First-principles data

harmonic transition-state theory on r2SCAN+rVV10//rev-vdW-DF2 predicts that the reaction Al(CH3)Cl2* → Al(CH3)Cl* + Cl* on Co(0001) (remark: the same calculation in rev-vdW-DF2 missed its lab check on barriers; an earlier saddle may be higher; a reactant or product has no intact minimum; further bonds break past the saddle) has a log10 of the reverse reaction rate per site in s⁻¹ at unit coverages and 300 °C of 11.6.

harmonic transition-state theory on rev-vdW-DF2 gives the reaction Ru(dmbd)(CO)3* → Ru(CO)3* + dmbd* on Ru(0001) (dmbd: 2,3-dimethylbutadiene) (remark: this method missed its lab check on barriers; the path may rise further; only an estimate, as no saddle converged) a log10 of the reverse reaction rate per site in s⁻¹ at unit coverages and 300 °C of -3.1 and a log10 of the reactive uptake coefficient per gas-surface collision at T = 300 °C of 0.0.